Simulation summary

r²SCAN+D3(BJ) predicts that alpha-BeCl2 (Ibam) (+2% biaxial strain in the (100) plane) has a lowest ω_opt(Γ) (< 0 if imaginary) of 76.91 cm-1.

PET-OMat-S+D3(BJ) (machine-learned potential) gives trirubidium antimonide (Fm-3m, No. 225) (at 2 GPa) a lowest ω_opt(Γ) (< 0 if imaginary) of 64.50 cm-1.

PET-OMAD-S (machine-learned potential) gives ordered Hf0.5Ti0.5N (R3m, No. 160) a lowest ω_opt(Γ) (< 0 if imaginary) of 133.1 cm-1.

rigid-ion Morse (force field) predicts that ilmenite-type ZnGeO3 (R-3) has a lowest ω_opt(Γ) (< 0 if imaginary) of 151.6 cm-1.

PBEsol gives trigonal kalsilite (KAlSiO4) a lowest ω_opt(Γ) (< 0 if imaginary) of -25.81 cm-1, a mean electronic dielectric constant ε_∞ of 2.481, a directionally averaged long-wavelength refractive index of 1.575 and a double refraction (n_e − n_o) of -0.004. When KAlSiO4 (kaliophilite) is measured, the refractive index is 1.532 (at 589 nm). When KAlSiO4 (kalsilite, P63) is measured, the size of the birefringence is 0.005 (at 589 nm).

LDA predicts that ScPbPBr2 (P-6m2) (at 4.5 GPa) has a lowest ω_opt(Γ) (< 0 if imaginary) of -171.6 cm-1.

PBEsol predicts that rutile magnesium difluoride (ε_biax = -1% in the (001) plane) has a lowest ω_opt(Γ) (< 0 if imaginary) of 76.18 cm-1, a mean electronic dielectric constant ε_∞ of 2.003, a directionally averaged long-wavelength refractive index of 1.415 and a double refraction (n_e − n_o) of 0.014. Experiment gives unstrained MgF2 (P42/mnm) a refractive index of 1.38 (at 500 nm) and a size of the birefringence of 0.012 (single crystal, green light, optically positive). Experiment gives unstrained MgF2 (rutile, P42/mnm) an electronic permittivity of 1.9.

MACE-MPA-0 (machine-learned potential) predicts that InAlO3 (R3m) has a lowest ω_opt(Γ) (< 0 if imaginary) of -130.7 cm-1.

PET-OMat-S (machine-learned potential) gives PtCo5Si3 (Amm2) a lowest ω_opt(Γ) (< 0 if imaginary) of 75.37 cm-1.

PBE gives trigonal tellurium a lowest ω_opt(Γ) (< 0 if imaginary) of 82.15 cm-1.

PBE+D3(BJ) gives NbMoS4 (P-6m2) (+3% biaxial strain in the (0001) plane, other dimensions held) a lowest ω_opt(Γ) (< 0 if imaginary) of 25.35 cm-1.

GFN1-xTB (tight binding) predicts that SnSi11 (Cm) has a lowest ω_opt(Γ) (< 0 if imaginary) of 38.93 cm-1.

PBE gives ordered Sc0.25In0.75N (Pm-3m, No. 221) (ε_[111] = +1.2%, uniaxial) a lowest ω_opt(Γ) (< 0 if imaginary) of 113.8 cm-1.

PET-OMAD-S (machine-learned potential) predicts that Hf3 Ta2 (P3m1, No. 156) has a lowest ω_opt(Γ) (< 0 if imaginary) of -31.70 cm-1.

PBE+D3(BJ) predicts that C4 Pb1 Si3 (Pmm2, No. 25) has a lowest ω_opt(Γ) (< 0 if imaginary) of 133.8 cm-1.

PET-OMat-S (machine-learned potential) gives a freestanding sheet of gallium monosulfide a lowest ω_opt(Γ) (< 0 if imaginary) of 66.00 cm-1.

PBE gives lithium fluoride (Fm-3m, No. 225) (ε_biax = +0.5% in the (001) plane) a lowest ω_opt(Γ) (< 0 if imaginary) of 257.2 cm-1, a mean electronic dielectric constant ε_∞ of 2.043, a directionally averaged long-wavelength refractive index of 1.429 and a double refraction (n_e − n_o) of 0.000. In the lab, unstrained LiF (Fm-3m) shows an electronic permittivity of 1.92 (square of refractive index) and a refractive index of 1.36 (at 3500 nm).

rigid-ion Morse (force field) gives SnGeO4 (P21/c) (-1.6% biaxial strain in the (001) plane) a lowest ω_opt(Γ) (< 0 if imaginary) of 87.00 cm-1.

PBE+D3 predicts that Al1 As1 B1 N1 (P-6m2, No. 187) has a lowest ω_opt(Γ) (< 0 if imaginary) of -115.2 cm-1.

SevenNet-l3i5 (machine-learned potential) gives ordered Sn0.25Ge0.25Si0.5O2 (Imm2, No. 44) a lowest ω_opt(Γ) (< 0 if imaginary) of -132.0 cm-1.

GFN1-xTB (tight binding) gives tungsten(IV) sulfide (P6_3/mmc, No. 194) (+4.5% [1-100] uniaxial strain, lateral dimensions fixed) a lowest ω_opt(Γ) (< 0 if imaginary) of 19.72 cm-1.

PET-OMat-S (machine-learned potential) gives B2 C6 Rb1 (Amm2, No. 38) a lowest ω_opt(Γ) (< 0 if imaginary) of -74.05 cm-1.

PET-OMAD-S (machine-learned potential) gives Cd1 Cl1 Sb1 Sn1 (Pmmn, No. 59) a lowest ω_opt(Γ) (< 0 if imaginary) of -41.35 cm-1.

rev-vdW-DF2 gives cinnabar (mercury(II) sulfide) (P3_221, No. 154) a lowest ω_opt(Γ) (< 0 if imaginary) of 32.64 cm-1.